Computed values

Compound  Symmetry  Functional  Result
C4H3BrO4  P-1, no. 2  r2SCAN+rVV10 shifted to the HSE06 gap  direct absorption edge (α = 1 μm⁻¹) 3.91 eV; calculated excess of the optical onset over the energy gap 0.06 eV; direct absorption edge (α = 10 μm⁻¹) 4.00 eV; optical absorption coefficient for vertical transitions at a wavelength of 589 nm 0.00 per μm; ideal PCE at 0.5 μm absorber thickness (direct transitions only) 0.1 %
Tl2Te2Se3  C2/m, no. 12  r2SCAN+rVV10  Tl 6s electron count per atom (filled states) 1.9; thallium 6s band centre (filled states only, Fermi level at zero) -4.94 eV; Tl 6p electron count per atom (filled states) 1.0; Te 5s electron count per atom (filled states) 1.9; tellurium 5s band centre (filled states only, Fermi level at zero) -11.28 eV; Te 5p electron count per atom (filled states) 3.8